Computed values

a collision-limit estimate on ωB97M-V//PBE0-D3(BJ) predicts that the gas-phase reaction SeMeBr → SeMe + Br (remark: not checked against measurements) has an upper-limit estimate of log10(k_∞ / s⁻¹) at T = 200 °C of -6.6, an upper-limit estimate of log10(k_∞ / s⁻¹) at T = 300 °C of -2.7 and an upper-limit estimate of log10(k_∞ / s⁻¹) at T = 400 °C of 0.0.
optB88-vdW//rev-vdW-DF2 predicts that the Langmuir–Hinshelwood step TiBr2* + H* → TiBr* + HBr* on the Al-terminated (110) face of γ-TiAl (remark: this method puts whole depositions too far uphill) has an energy change of the surface reaction, each species adsorbed on its own of 2.46 eV.
r²SCAN on r²SCAN+rVV10 geometries gives intact adsorbed EtSH on bare, unpassivated (110) GaAs (adsorbed at a surface density of 0.74 × 10¹⁴ per cm²) an adsorption-induced vacuum level shift ΔE_vac (relative to the surface without adsorbate) of -0.68 eV.
DFT-r2SCAN predicts that ZnO (P63mc) with Lu on 6.25% of the Zn sites (2.6×10²¹ cm⁻³) (periodic array of neutral dopants, at the undoped r2SCAN lattice, no spin-orbit coupling) (remark: not checked against measurements) has a valence-band shift ΔE_v relative to the undoped crystal, aligned at the host cores of -0.009 eV, a remaining spectral weight at the top of the valence band of 77 %, a lutetium character of the valence band edge of 0.2 %, a host-core-aligned shift of the conduction band minimum (CBM) with doping of -0.024 eV, a Bloch character retained by the conduction band edge of 98 % and a proportion of the CBM wavefunction residing on Lu of 4.1 %.
binary-encounter-Bethe (BEB) theory on Hartree-Fock orbitals with an ωB97M-V threshold predicts that gaseous Si(NH3) (name: amminesilicon) (remark: not checked against measurements) has an electron collisional ionisation rate coefficient in a Maxwellian plasma with kT_e = 2 eV of 2.7e-15 m³/s, an electron collisional ionisation rate coefficient in a Maxwellian plasma with kT_e = 3 eV of 1e-14 m³/s, an electron collisional ionisation rate coefficient in a Maxwellian plasma with kT_e = 5 eV of 3.5e-14 m³/s and an electron collisional ionisation rate coefficient in a Maxwellian plasma with kT_e = 10 eV of 1e-13 m³/s.
HSE06 on r²SCAN geometries gives an O atom (bonded to 3 In and 1 Zn; 3.25 Å from the defect) at an O vacancy (charge 0; the missing O was bonded to 3 In and 1 Zn; nearest metals In at 1.2 Å, Zn at 2.1 Å, In at 2.3 Å, In at 3.1 Å and In at 3.2 Å) in amorphous oxide of In and Zn in the atomic ratio 1:2 (remark: such values missed their lab check; a learned potential made the glass; the structure isn't a minimum in HSE06) a ¹⁷O quadrupole coupling C_Q (eQV_zz/h) of -2.49 MHz.
optB88-vdW//rev-vdW-DF2 gives the reaction Cu(hfac)(vtms)* → Cu(vtms)* + hfac* on Cu(111) (hfac: hexafluoroacetylacetonate, vtms: vinyltrimethylsilane, SiC5H12) (remark: this method puts whole depositions too far uphill) an energy change of the surface reaction, each species adsorbed on its own of 0.41 eV.
DFT-r2SCAN gives a peroxide O-O bond arising from self-trapping of holes (net charge +2) in amorphous In-Ga-Zn-O with [In]:[Ga]:[Zn] = 5:1:6 (charge +2, as a peroxide ion, with O bonded to Zn at 1.97 Å, Zn at 2.07 Å, Zn at 2.38 Å, and O bonded to Zn at 2.06 Å, In at 2.22 Å, In at 2.43 Å) (remark: a learned potential made the glass; the holes would rather be in the valence band) an O–O bond length of 1.505 angstrom, a highest harmonic vibrational frequency of the defect atoms (host fixed) of 825 cm-1 and an average net Bader charge on that O of -0.72 e.
r²SCAN+SOC predicts that Li2AgPb (F-43m) (r2SCAN structure) has a Fermi velocity averaged over the Fermi surface of 9.35 ×10⁵ m/s.
DFT (LDA) predicts that monoclinic (P21/c) Hf0.5Zr0.5O2 with Lu on 6.25% of the cation sites and compensating vacancies on 1.56% of the O sites (stress-free, one quasi-random Hf15Zr15Lu2O63 cell) (remark: not checked against measurements) has a shortest axis of the pseudocubic unit cell of 5.087 angstrom, an intermediate edge length of the pseudocubic cell of 5.159 angstrom and a largest of the three pseudocubic cell lengths of 5.243 angstrom.
DFT-r2SCAN gives an O atom (bonded to 2 Ga and 2 Zn; 3.00 Å from the defect) at interstitial H (charge +1; as a hydroxyl; nearest metals In at 2.5 Å, Zn at 2.5 Å, Zn at 2.5 Å, Ga at 2.9 Å and In at 3.2 Å) in amorphous In-Ga-Zn oxide (In:Ga:Zn = 1:1:2) (remark: not checked against measurements; a learned potential made the glass; without the cell's charged background, about 0.2 eV higher per unit of positive charge; with the core hole its sign may differ) an initial-state O 1s binding energy relative to the average for oxygen in the defect-free film of 1.12 eV and an initial-state contribution to the O 1s binding energy shift, referenced to the same atom with no defect present of 0.41 eV.
rev-vdW-DF2//r²SCAN+rVV10 predicts that the reaction O-H* + Hf(NMe2)4 → O-Hf(NMe2)3* + HNMe2 (Hf(NMe2)4 = tetrakis(dimethylamido)hafnium) at a full inhibitor layer of butylphosphonic acid (bound by BuPO3H2 + OH* → PC4H10O3* + H2O; 4.5 per nm²) on monoclinic ZrO2(-111), hydroxylated (4.5 bridging OH per nm²) (in-plane cell area 1.33 nm²) (remark: not checked against measurements; from a constrained structure, not a true saddle; the reference layer relaxed to a lower form) has a TS energy relative to separated reactants of 10.79 eV, a barrier height measured from the adsorbed state of 11.42 eV and a change in transition-state energy on inhibition, inhibited minus uninhibited, most favourable site on each surface of 12.67 eV.
PBE0-D3(BJ)/SMD//B3LYP-D4 predicts that the Si(OH)2-Si + HF2⁻ reaction in water (Si–Si cleavage, (100)-like edge of the H-capped Si10 cage) (1 M etchant, 3 more waters treated explicitly, associative channel) (remark: this method missed its lab check) has a G(reactant complex) − G(separated reactants) at 25 °C of 4.9 kJ mol⁻¹, a first transition-state free energy with respect to infinitely separated reactants (silicon–fluorine bond formation and hydrogen transfer, 25 °C) of 54.0 kJ mol⁻¹, a relative Gibbs energy of intermediate 1 (adduct, 25 °C, separated reactants = 0) of 35.3 kJ mol⁻¹, a ΔG(TS2, Si–Si cleavage) vs. separated reactants at 25 °C of 38.3 kJ mol⁻¹, a Gibbs free energy of the second intermediate (bond cleaved, new group on the central atom) relative to the separated reactants at 25 °C of 25.1 kJ mol⁻¹ and a free energy at 25 °C of the third activated complex (3 hydrogen transfers) with the separated reactants taken as zero of 30.2 kJ mol⁻¹.
DFT-r2SCAN predicts that vacancy-compensated Zn-doped Pca2₁ Hf0.5Zr0.5O2, Zn on 3.12% of cation sites and vacancies on 1.56% of O sites ((111) thin film under 0% biaxial strain, one quasirandom Zr16Hf15ZnO63 supercell) (remark: not checked against measurements) has a unit-cell parameter a of 5.265 angstrom, a b-axis lattice parameter of 5.054 angstrom and a c-axis length of 5.088 angstrom.
rev-vdW-DF2 predicts that Al(CH2CHCH2)(CH3)2(a) → Al(CH2CHCH2)(CH3)(a) + CH3(a), CoAl(110), Al/Co termination (remark: this method missed its lab check; the path may not begin at the reactant's pose) has a saddle-point energy with respect to the gaseous reactant of -2.34 eV.
r²SCAN+rVV10 gives vacancy-compensated Ba-doped Pca2₁ ZrO2, Ba on 3.12% of cation sites and vacancies on 1.56% of O sites ((111) film, +2% biaxial strain, Zr31BaO63 SQS cell, single domain, axis 1 = long axis, axis 3 ∥ P (fluorite reference)) (remark: not checked against measurements) an elastic constant C11 of 283 GPa, an elastic constant C22 of 337 GPa, an elastic constant C33 of 344 GPa, an elastic constant C23 of 105 GPa, an elastic constant C13 of 76 GPa and an elastic constant C12 of 98 GPa.
DFT-r2SCAN gives the Mo(110)/TiN(001)/Mo(110) stack (bcc Mo, 2 atomic planes of rocksalt TiN) (films in order from the bottom, supercell of 7/5/7 surface cells, strained ≤ 2.6% to match, close-packed rows of each film at 9° then 9° to those of the film below) (remark: an idealized interface) a spacing between the last plane of the lower Mo and the terminal TiN plane of 2.14 angstrom, a smallest molybdenum-nitrogen distance between the lower Mo and the TiN of 2.11 angstrom and a smallest molybdenum-titanium distance between the lower Mo and the TiN of 2.53 angstrom.
DFT-HSE06 gives Ga on Al's site next to a vacancy of N in wurtzite AlN (P63mc) (in its lowest form at each charge) (remark: not checked against measurements) a formation energy relative to the unstrained crystal at -1.5% hydrostatic volume strain, charge -1, Fermi energy at the valence band edge of 41 meV, a formation energy relative to the unstrained crystal at +1.5% hydrostatic volume strain, charge -1, Fermi energy at the valence band edge of -52 meV, a change in defect formation energy at -2% biaxial strain in the (001) plane for charge state -1, with the Fermi level at the VBM of -96 meV, a change in defect formation energy at +2% biaxial strain in the (001) plane for charge state -1, with the Fermi level at the VBM of -196 meV, a formation enthalpy change of the defect in charge state -1 with uniaxial loading along [100] to -1% strain, preferred orientation, Fermi energy at the valence-band edge of -26 meV and a formation enthalpy change of the defect in charge state -1 with uniaxial loading along [100] to +1% strain, preferred orientation, Fermi energy at the valence-band edge of -44 meV.
RPBE//rev-vdW-DF2 gives formation of cyclo[CCCH2CHCHCCH2CH]* and O* from cyclo[C(O)CCHCH2CCHCHCH2]* on the Rh(211) facet (remark: not checked against measurements) an energy change of the surface reaction, each species adsorbed on its own of -0.01 eV.
rev-vdW-DF2 gives Ge in place of one Co atom 0.9 Å below the Co/Si-terminated CoSi(100) surface (Ge relaxes off the site) (remark: this method missed its lab check on pure metals) an E_seg (vs. equivalent site 4.3 Å deep, negative when this site is preferred) of -2.87 eV.
r²SCAN on r²SCAN+rVV10 geometries gives a free-standing (112) film of 8 cation layers cut from tetragonal (P42/nmc) Hf0.5Zr0.5O2 (indexed on a 3.6 × 3.6 × 5.2 Å cell, Hf and Zr in alternate planes, with 5 H2O taken up on each face per 37 Å² cell) (remark: not checked against measurements; the film left that phase as it relaxed, and what it became depends on the search; some molecules are loosely bound and turn easily; sensitive to the arrangement of H) a magnitude of the vacuum potential step across the slab of 0.01 eV.
DFT-r2SCAN gives Zr solute atom at an Ti lattice site near the I2 SF on (0001) of titanium (P63/mmc) (remark: not checked against measurements) a segregation energy at the site closest to the fault plane (negative = bound) of -0.104 eV.
r²SCAN+rVV10 on rescaled rev-vdW-DF2 geometries predicts that outward migration of nitrogen at Mo(110) (nitrogen at 1.8 atoms per nm², moving from its lowest energy minimum at depths of 2.15 to 4.3 Å to its lowest at depths up to 2.15 Å) has an overall activation energy (no ZPE) of 1.23 eV.
a mean-field microkinetic model on optB88-vdW//rev-vdW-DF2 (worse than guessing on published processes) gives thermal ALD of Ru on Ru(0001) from Ru(dmbd)(CO)3, then HI, then H2 (doses: 10 Pa for 2 s then 100 Pa for 10 s then 100 Pa for 10 s, with 5 s purges, dmbd: 2,3-dimethylbutadiene) (remark: this model missed its lab check; the model has no sink for the precursor's carbon, so any that stays limits growth; no growth of Ru, with solid C favoured; that may be false, as this functional puts deposition too far uphill; not yet steady) a net Ru loading per cycle at T = 100 °C of 0.00 atoms/nm².
DFT-r2SCAN gives the Σ13 (431)[-111] symmetric tilt grain boundary in fluorite CoSi2 (remark: not checked against measurements) an E_GB of 1.261 J/m² and a V_exc per unit area of 0.18 angstrom.
DFT-r2SCAN predicts that an O atom (bonded to 1 In, 2 Ga and 1 Zn; 2.86 Å from the defect) at interstitial H (charge -1; as H on metal; nearest metals Ga at 1.6 Å, Ga at 3.3 Å, Zn at 3.5 Å, Zn at 3.5 Å and Ga at 3.6 Å) in low-density a-InGaZnO4 model with ρ = 4.75 g·cm⁻³ (remark: such values missed their lab check; a learned potential made the glass; usually not the lowest form at this charge; includes a lasting rearrangement of the glass) has a ¹⁷O quadrupole coupling C_Q (eQV_zz/h) of 2.41 MHz and a quadrupolar asymmetry parameter η_Q of 0.54.
DFT-r2SCAN gives a Si dangling bond (backed by three Si, a centre of the Pb family) near the interface of N-containing SiO2 on Si(001) (at a depth of 1.0 Å in the Si from interface 1) (remark: one site in one model; shallow levels aren't counted) a single stable charge state over the full range of E_F in the Si gap of 0.00 e.
harmonic transition-state theory on RPBE//rev-vdW-DF2 gives the reaction CH3CH2CHCH2* → CH3CHCHCH2* + H* on Ir(211) a log10 k_f(200 °C) in s⁻¹ of 11.6, a log10 k_f(300 °C) in s⁻¹ of 11.8, a log10 k_f(400 °C) in s⁻¹ of 11.9, a log10 of the backward rate constant in site⁻¹ s⁻¹ at 300 °C and unit coverages of 4.1 and a log₁₀ of the surface reaction probability per collision from the gas phase at 300 °C of 0.0.
PBE0-D3(BJ)//ωB97X-D3(BJ) predicts that the gas-phase dissociative electron attachment e⁻ + ZnEt(OtBu) → ZnEt⁻ + OtBu (remark: not checked against measurements) has a thermochemical threshold at 0 K of 2.89 eV.
DFT-HSE06 predicts that trivalent Si center back-bonded to two Si atoms and one O atom near the interface of Si(001)/SiO2/Hf0.5Zr0.5O2 (in the silicon, 0.6 Å away from interface 1 with SiO2, top (001) face) (remark: one site in one model; this method failed its lab check) has a trap energy E_T − E_V for the +1/0 transition, referenced to the Si valence band of 0.41 eV, an E_CBM(Si) − ε(+1/0) of 0.72 eV, an E_t − E_v (+1/0), a-SiO2 of 4.38 eV, a CTL (+1/0) depth below the a-SiO2 CBM of 3.10 eV, an E_t − E_v (+1/0), a-Hf0.5Zr0.5O2 of 3.52 eV and a CTL (+1/0) depth below the a-Hf0.5Zr0.5O2 CBM of 1.79 eV.
ωB97M-V/SMD//B3LYP-D4 predicts that the cleavage of the Si-N bond in Si(OH)3-NH2 (a Si3N4 model cluster) by aqueous F⁻ (no further explicit waters, etchant at 1 mol/L, associative path) (remark: this method missed its lab check; with so few waters the separated reactants lie too high, so the etchant seems too reactive) has a G(reactant complex) − G(separated reactants) at 25 °C of -31.3 kJ mol⁻¹, a G(TS1) − G(separated reactants) for Si–F formation at 25 °C of 22.0 kJ mol⁻¹, a ΔG(INT) vs. separated reactants (adduct, 25 °C) of -22.4 kJ mol⁻¹ and a Gibbs free energy of the product complex relative to the separated reactants at 25 °C of -71.4 kJ mol⁻¹.
optB88-vdW//rev-vdW-DF2 predicts that Ni(CH2CHCH)Cp adsorbed on Al/Ni-terminated NiAl(110) (remark: the same calculation in rev-vdW-DF2 missed its lab check) has a formation energy relative to Ni(s), CH4(g) and H2(g) of 8.65 eV.